Task: estimate the DFT (PBEsol) result for perovskite BaTiO3 with 4 Ba replaced by Na and 4 Ti by Ta in a supercell of 8 formula units (one quasi-random cell, stress-free, space group Cc, pseudocubic axes a ≤ b ≤ c, single domain at 0 K and fixed strain) (remark: the same calculation in r2SCAN+rVV10 missed its lab check; the cell is polar, so this may be a frozen ferroelectric's response).
Answer: a-axis relative permittivity between −1 and +1 MV/cm 113, field-induced polarization along a at 1 MV/cm (stiffer sense) 8.39 μC cm⁻², energy stored per unit volume at 1 MV/cm along a, in the less easily polarised sense 3.84 J/cm³, P(1 MV/cm) − P(0) along a in the softer sense 11.51 μC cm⁻² and energy-storage density W at E = 1 MV/cm (E ∥ a, softer sense) 5.42 J/cm³

Task: estimate the DFT (PBEsol) result for Zr-site co-substituted BaZrO3 perovskite (1 Mg + 1 W, 8-f.u. cell) (lowest arrangement found, stress-free, space group C2/m, pseudocubic axes a ≤ b ≤ c, single domain at 0 K and fixed strain) (remark: not checked against measurements).
Answer: dielectric constant along b between fields of ±1 MV/cm 86.4, P(1 MV/cm) − P(0) along b 7.56 μC cm⁻² and b-axis energy storage density (ESD) at 1 MV/cm 3.26 J/cm³

Task: estimate the r2SCAN+rVV10 with PBEsol's Born charges and ε∞ result for (In, H) co-doped rutile TiO2 (1 Ti-site In and 1 interstitial H in 16 f.u.) (lowest arrangement found, stress-free, space group P1, the ideal rutile cell's axes a ≤ b, single domain at 0 K and fixed strain) (remark: this method missed its lab check; the rutile cell can't hold a distortion that may lower it; the cell is polar, so this may be a frozen ferroelectric's response; undoped rutile TiO2 comes out much too soft).
Answer: dielectric constant along c between fields of ±1 MV/cm 241, induced dipole moment per unit volume at 1 MV/cm along +c or −c, whichever is dielectrically stiffer 17.80 μC cm⁻², energy-storage density W at E = 1 MV/cm (E ∥ c, stiffer polarity) 7.81 J/cm³, induced dipole moment per unit volume at 1 MV/cm along +c or −c, whichever is dielectrically softer 24.70 μC cm⁻² and energy storage density at 1 MV/cm in the softer direction along the c axis 10.51 J/cm³

Q: What does DFT (PBEsol) give for Ga-substituted SrZrO3 perovskite (2 Ga replacing Zr, 1 O vacancy, 8-f.u. cell) (lowest arrangement found, stress-free, space group Amm2, pseudocubic axes a ≤ b ≤ c, single domain at 0 K and fixed strain) (remark: not checked against measurements; the cell is polar, so this may be a frozen ferroelectric's response; its symmetry isn't settled)?
A: The dielectric constant along c between fields of ±1 MV/cm is 37.2, the electric-field-induced polarisation in the c direction at 1 MV/cm is 3.21 μC cm⁻² and the stored energy density at 1 MV/cm along the c axis is 1.61 J/cm³.

Q: What does DFT-LDA give for Ba4Ti3O10 in the Ruddlesden-Popper structure ((001) film at 0% biaxial strain, space group Fmm2, the ideal Ruddlesden-Popper cell's axes a ≤ b, single domain at 0 K and fixed strain) (remark: the same calculation in r2SCAN+rVV10 missed its lab check; the cell is polar, so this may be a frozen ferroelectric's response)?
A: The relative permittivity normal to the film between −1 and +1 MV/cm is 37.0, the induced OOP polarization at a bias field of 1 MV/cm is 3.19 μC cm⁻² and the ESD (1 MV/cm, field normal to film) is 1.59 J/cm³.

Task: estimate the r2SCAN+rVV10 with PBEsol's Born charges and ε∞ result for a (001) superlattice of anatase TiO2 and ZrO2 (2 and 1 cation planes in turn, stress-free, space group C2/c, the ideal anatase cell's axes a ≤ b, single domain at 0 K and fixed strain) (remark: this method missed its lab check).
Answer: out-of-plane εr between E = ±1 MV/cm 21.9, dielectric polarisation induced along the layer normal by a 1 MV cm⁻¹ field 1.85 μC cm⁻² and energy storage density (ESD) for a cross-plane field of 1 MV/cm 0.92 J/cm³

Task: estimate the DFT-LDA result for rock-salt MgO with 2 Nb in place of Mg and 6 Li in place of Mg in a 16 f.u. cell (lowest arrangement found, stress-free, space group Fmmm, pseudocubic axes a ≤ b ≤ c, single domain at 0 K and fixed strain) (remark: not checked against measurements; r2SCAN+rVV10 misses the rise in permittivity seen in real (Be,Mg)O films).
Answer: dielectric constant along c between fields of ±1 MV/cm 15.0, electric-field-induced polarisation in the c direction at 1 MV/cm 1.24 μC cm⁻² and stored energy density at 1 MV/cm along the c axis 0.62 J/cm³

Task: estimate the r2SCAN+rVV10 with PBEsol's Born charges and ε∞ result for Ruddlesden-Popper Sr5Ti4O13 with 4 Pb for Sr in 2 formula units (lowest arrangement found, stress-free, space group P-1, the ideal Ruddlesden-Popper cell's axes a ≤ b, single domain at 0 K and fixed strain) (remark: this method missed its lab check).
Answer: a-axis relative permittivity between −1 and +1 MV/cm 132, Pa(1 MV/cm) − Pa(0) 11.60 μC cm⁻² and energy storage density at 1 MV/cm along the a axis 4.84 J/cm³